Calculated properties

[RPBE] Sn substituting for Ni at the Σ9 (221)[1-10] symmetric tilt grain boundary in CsCl-type NiAl, one solute atom per 0.74 nm² (remark: not checked against measurements): segregation energy at the most stable site, relative to a substitutional site in bulk NiAl (negative = favorable segregation) = -1.70 eV